strontium calcium magnesium fluoride (SrCaMg₂F₈) [I4̄] by r2SCAN + SOC -> spin-orbit-induced spin splitting in the valence band 0.00 meV, energy separation of the spin-split conduction bands 0.00 meV
AgC3O5N5 [P21/c] by r2SCAN + SOC -> spin-orbit-induced spin splitting in the valence band 0.00 meV, coefficient α of the SOC-induced valence-band spin splitting 0.00 eV Å, energy separation of the spin-split conduction bands 0.00 meV, spin-splitting coefficient α for conduction electrons 0.00 eV Å
Ag₂VO₆As [P1̄] by r2SCAN + SOC -> spin-orbit-induced spin splitting in the valence band 0.00 meV, coefficient α of the SOC-induced valence-band spin splitting 0.00 eV Å, energy separation of the spin-split conduction bands 0.00 meV, spin-splitting coefficient α for conduction electrons 0.00 eV Å
lanthanum zinc oxide (La₂Zn₂O₅) [Pnma] by r2SCAN + SOC -> spin-orbit-induced spin splitting in the valence band 0.00 meV, coefficient α of the SOC-induced valence-band spin splitting 0.00 eV Å, energy separation of the spin-split conduction bands 0.00 meV, spin-splitting coefficient α for conduction electrons 0.00 eV Å